DFT results

formula & space group & functional & remark & result & experimental value \\
\hline
tokyoite (Ba$_2$MnV$_2$O$_8$(OH)) & - & Boltzmann equation in the hybrid HSE06 & without scattering by spins & lattice thermal conductivity anisotropy ratio κ$_{max}$/κ$_{min}$ at 300 K (BTE, HSE06) 1.38; lowest principal lattice thermal conductivity (LTC) at 300 K from an HSE06 phonon BTE calculation 1.00 W/m-K; average lattice thermal conductivity at 300 K from the Boltzmann transport equation (HSE06) 1.20 W/m-K; average lattice thermal conductivity at 300 K for a grain size of 50 nm (HSE06) 1 W/m-K & - \\
V8O & P42/mnm & Boltzmann equation in the hybrid HSE06 & without scattering by electrons; metallic, and in good metals electrons carry most of the heat; the lattice part leaves out scattering by electrons, so may be too high & lattice thermal conductivity anisotropy ratio κ$_{max}$/κ$_{min}$ at 300 K (BTE, HSE06) 2.13; lowest principal lattice thermal conductivity (LTC) at 300 K from an HSE06 phonon BTE calculation 19.54 W/m-K; average lattice thermal conductivity at 300 K (HSE06) 26.9 W/m-K & - \\
monoclinic nickel tungsten oxide & - & Boltzmann equation in the hybrid HSE06 & without scattering by spins & lattice thermal conductivity anisotropy ratio κ$_{max}$/κ$_{min}$ at 300 K (BTE, HSE06) 1.85; lowest principal lattice thermal conductivity (LTC) at 300 K from an HSE06 phonon BTE calculation 5.68 W/m-K; average lattice thermal conductivity at 300 K (HSE06) 7.8 W/m-K & - \\
Cu2O & Pn-3m & Boltzmann equation in the hybrid HSE06 & - & lattice thermal conductivity anisotropy ratio κ$_{max}$/κ$_{min}$ at 300 K (BTE, HSE06) 1.00; lowest principal lattice thermal conductivity (LTC) at 300 K from an HSE06 phonon BTE calculation 8.02 W/m-K; mean fractional phonon linewidth ⟨Γ/ω⟩ at T = 300 K from HSE06 1.2 %; average lattice thermal conductivity at 300 K from the Boltzmann transport equation (HSE06) 8.02 W/m-K & thermal conductivity = 0.0558 W/(cm K) (299.6 K, 99.96% pure, large single crystal) \\
nickel(II) selenate & Cmcm & Boltzmann equation in the hybrid HSE06 & without scattering by spins & lattice thermal conductivity anisotropy ratio κ$_{max}$/κ$_{min}$ at 300 K (BTE, HSE06) 1.44; lowest principal lattice thermal conductivity (LTC) at 300 K from an HSE06 phonon BTE calculation 6.54 W/m-K; average lattice thermal conductivity at 300 K (HSE06) 7.99 W/m-K & - \\
Mg2In3CrS8 & R-3m & Boltzmann equation in the hybrid HSE06 & without scattering by spins & lattice thermal conductivity anisotropy ratio κ$_{max}$/κ$_{min}$ at 300 K (BTE, HSE06) 1.02; lowest principal lattice thermal conductivity (LTC) at 300 K from an HSE06 phonon BTE calculation 6.84 W/m-K; average lattice thermal conductivity at 300 K (HSE06) 6.92 W/m-K & - \\
Ba$_2$Cu$_3$O$_5$ & Cmmm & Boltzmann equation in the hybrid HSE06 & without scattering by spins & lattice thermal conductivity anisotropy ratio κ$_{max}$/κ$_{min}$ at 300 K (BTE, HSE06) 2.15; lowest principal lattice thermal conductivity (LTC) at 300 K from an HSE06 phonon BTE calculation 3.15 W/m-K; average lattice thermal conductivity at 300 K from the Boltzmann transport equation (HSE06) 5.00 W/m-K; average lattice thermal conductivity at 300 K for a grain size of 50 nm (HSE06) 3.2 W/m-K & - \\
CsPt$_4$O$_8$ & C2/m & Boltzmann equation in the hybrid HSE06 & without scattering by spins & lattice thermal conductivity anisotropy ratio κ$_{max}$/κ$_{min}$ at 300 K (BTE, HSE06) 58.92; lowest principal lattice thermal conductivity (LTC) at 300 K from an HSE06 phonon BTE calculation 0.72 W/m-K; average lattice thermal conductivity at 300 K (HSE06) 23.7 W/m-K & - \\
Cu$_2$GeTe$_2$Se & Imm2 & Boltzmann equation in the hybrid HSE06 & without scattering by electrons; metallic, and in good metals electrons carry most of the heat; the lattice part leaves out scattering by electrons, so may be too high & lattice thermal conductivity anisotropy ratio κ$_{max}$/κ$_{min}$ at 300 K (BTE, HSE06) 1.11; lowest principal lattice thermal conductivity (LTC) at 300 K from an HSE06 phonon BTE calculation 5.15 W/m-K; average lattice thermal conductivity at 300 K from the Boltzmann transport equation (HSE06) 5.48 W/m-K & - \\
Ni$_2$V$_4$O$_9$ & Cc & Boltzmann equation in the hybrid HSE06 & without scattering by spins & lattice thermal conductivity anisotropy ratio κ$_{max}$/κ$_{min}$ at 300 K (BTE, HSE06) 1.34; lowest principal lattice thermal conductivity (LTC) at 300 K from an HSE06 phonon BTE calculation 7.20 W/m-K; average lattice thermal conductivity at 300 K (HSE06) 8.5 W/m-K & - \\
CdNi2O4 & I41/amd & Boltzmann equation in the hybrid HSE06 & without scattering by spins & lattice thermal conductivity anisotropy ratio κ$_{max}$/κ$_{min}$ at 300 K (BTE, HSE06) 1.88; lowest principal lattice thermal conductivity (LTC) at 300 K from an HSE06 phonon BTE calculation 7.41 W/m-K; average lattice thermal conductivity at 300 K (HSE06) 11.7 W/m-K & - \\
dimolybdenum trioxide & R-3c & Boltzmann equation in the hybrid HSE06 & without scattering by spins, k-mesh untested & lattice thermal conductivity anisotropy ratio κ$_{max}$/κ$_{min}$ at 300 K (BTE, HSE06) 3.39; lowest principal lattice thermal conductivity (LTC) at 300 K from an HSE06 phonon BTE calculation 4.28 W/m-K; average lattice thermal conductivity at 300 K (HSE06) 7.7 W/m-K & - \\